Computed values

formula & space group & system & theory & remark & result & experimental value \\
\hline
zinc-blende CdSe & F$\bar{4}$3m & - & LDA & - & G$_{VRH}$ 16.69 GPa; polycrystalline Young's modulus (Hill) 45.74 GPa; c$_{11}$ 71.39 GPa; c$_{12}$ 52.54 GPa; c$_{44}$ 24.46 GPa & CdSe (F-43m): Young's modulus 53 GPa (film, on GaSb (211)B substrate, nanoindentation); CdSe (P63mc): shear modulus 15.3 GPa \\
Na$_{9}$Ga$_{4}$ intermetallic & Cmcm & +1% biaxial strain in the (001) plane & r2SCAN & - & lattice parameter along the a axis 5.393 angstrom; unit-cell edge length b 9.345 angstrom; cell length c 27.16 angstrom; density 2.357 g/cc; mean NN distance 2.893 angstrom; minimum distance from Ga to its nearest neighbors 2.388 angstrom & - \\
WMoS$_{2}$Se$_{2}$ & - & two-dimensional structure & revPBE & - & IP 5.36 eV & - \\
tungsten molybdenum sulfide (WMoS$_{4}$) & - & two-dimensional structure, +3% uniaxial strain in its plane, at right angles to a shortest lattice vector & vdW-DF & - & energy relative to the unstrained structure 9.643 meV per atom; in-plane uniaxial stress (+ tensile, − compressive) 3.310 N/m & - \\
In$_{3}$NSb$_{2}$ & P3m1 & - & PBEsol & - & mean atomic volume 27.5 A^3/atom & - \\
Y$_{2}$Pt$_{2}$SiTe & R3m & - & PET-OMat-S (machine-learned potential) & - & c$_{44}$ 34.16 GPa; Poisson's ratio (Hill) 0.338; polycrystalline longitudinal sound velocity 3.871 km s⁻¹; speed of sound (shear waves, polycrystal) 1.916 km s⁻¹; Debye temperature Θ$_{D}$ from the average sound velocity 224.7 K & - \\
Cd$_{2}$SeTe & R3m & - & PET-MAD-S 1.6+D3(BJ) (machine-learned potential) & without LO-TO splitting & highest-frequency Γ mode without LO–TO splitting 174 cm⁻¹ & - \\
lutetium gallium aluminum sulfide (LuGa$_{2}$AlS$_{6}$) & R3 & +4.5% biaxial strain in the (0001) plane, other dimensions held & PBEsol & - & mean NN distance 2.433 angstrom; minimum distance from Lu to its nearest neighbors 2.705 angstrom; longest Lu–neighbour distance in the first coordination sphere 2.705 angstrom & - \\
PbZnSSe & P-6m2 & - & r²SCAN+rVV10 & doubtful & N(E) within ~0.2 eV of E$_{F}$ 0.275 states/eV per atom & - \\
LiPt$_{4}$Au$_{2}$Cd intermetallic & Pmmm & - & PBE & - & N(E) within ~0.2 eV of E$_{F}$ 0.481 states/eV per atom & - \\
SiCO$_{4}$ & P2$_{1}$ & +2.4% biaxial strain in the (010) plane & PET-MAD-S 1.6 (machine-learned potential) & - & mean atomic volume 11.0 A^3/atom & - \\
beta-Pd$_{3}$Mg & - & - & PBEsol & - & N(E) within ~0.2 eV of E$_{F}$ 0.996 states/eV per atom & - \\